Formula, Symmetry, Case, Method, Remark, Result, experiment
Ru2Si, Pnma, -, r2SCAN meta-GGA, -, E_f -0.40 eV per atom, -
HfZr2Pt3, Immm, -, r2SCAN meta-GGA, -, computed energy gap 0.00 eV, -
ordered Al0.5In0.5Se, P4/mmm, 1 + 1 superlattice, MS-B86bl, -, V/N 23.0 Å³/atom, -
GdAlGa, P6/mmm, 1 + 1 superlattice, r2SCAN meta-GGA, -, DOS near E_F (about ±0.4 eV) 0.437 states/eV per atom; spin polarization near E_F -14.02 %; maximum local spin moment 6.870 Bohr magnetons, -
FrZnAs, P-6m2, -, LDA (VWN), -, DOS near E_F (about ±0.4 eV) 0.086 states/eV per atom, -
Nb5Mn, Cmmm, -, MS-PBEl, -, computed energy gap 0.00 eV, -
chalcopyrite AgInS2, -, -, HSE06 hybrid DFT, -, E_f -0.55 eV per atom, -
KSbSTe, P2_1/m, -, r2SCAN meta-GGA, -, conduction-band effective mass 0.21 m₀, -
ordered Cd0.5Hg0.5Se, P-4m2, 1 + 1 superlattice, SCAN, -, V/N 28.9 Å³/atom, -
AuCu3, I4/mmm, -, r2SCAN meta-GGA, -, computed energy gap 0.00 eV, "AuCu3 (phase not stated): band gap 0 eV (metallic, no gap)"
ZrPtNiCd, F-43m, -, RPA@r2SCAN, doubtful: it includes the strain energy of another functional's geometry, E_f -0.56 eV per atom, -
GaSe, -, "sheet, two layers, turned 180°, Se over a deeper Se", DFT-LDA, -, bilayer binding energy 0.153 J m⁻², -
Ni2GaSiGe2, P1, -, PET-OMat-S (machine-learned potential), -, isotropic shear modulus μ (Hill approximation) 63.67 GPa; Young's modulus E in the Hill approximation 163.2 GPa; max. Γ phonon freq. (computed cell) 323.7 cm⁻¹; Hill-averaged Poisson ratio 0.281; polycrystalline P-wave velocity 5.502 km/s; S-wave velocity of the polycrystalline material 3.034 km/s, -
MnCrB4, P6/mmm, 2 + 2 superlattice, SevenNet-0 (machine-learned potential), -, V/N 7.5 Å³/atom, -
ZrSnS2Se2, Cm, -, vdW-DF2, -, DOS near E_F (about ±0.4 eV) 0.243 states/eV per atom, -
WPd2Au, R-3m, -, DFT (PBEsol), -, DOS near E_F (about ±0.4 eV) 0.735 states/eV per atom, -
VRh, Cmmm, -, vdW-DF-cx, -, DOS near E_F (about ±0.4 eV) 0.913 states/eV per atom, -
La2MgPb, Fm-3m, -, r2SCAN meta-GGA, -, E_f -0.46 eV per atom, -
Sc4As2BiSb, R-3m, 1 + 1 superlattice, vdW-DF3-opt2, doubtful: it includes the strain energy of another functional's geometry, E_f -1.14 eV per atom, -
ZnGa2Se2S2, P-42m, 2 + 2 superlattice, HSE06 hybrid DFT, doubtful, directionally averaged hole effective mass (harmonic mean) 0.812 m₀, -
K2AlRhSeS3, Cm, 1 + 1 superlattice, DFT (PBEsol), doubtful, directionally averaged hole effective mass (harmonic mean) 1.076 m₀, -
Sc4Os3Ru3Co2, R-3m, 1 + 1 superlattice, BEEF-vdW, -, DOS near E_F (about ±0.4 eV) 0.978 states/eV per atom; spin polarization near E_F -20.81 %; maximum local spin moment 0.840 Bohr magnetons, -
RuB2, Pmmn, -, MACE-MPA-0 (machine-learned potential), -, E_f -0.31 eV per atom, -
Co4Pt2Cu3Ni3, Pmm2, 1 + 1 superlattice, DFT (PBEsol), -, calculated density 11.87 g/cm³; mean nearest-neighbour distance 2.456 Å; cell length a 2.584 Å; cell parameter along the b axis 4.122 Å; lattice parameter c 13.04 Å; mean bond length at the Ni site for 12-fold coordination 2.534 Å, -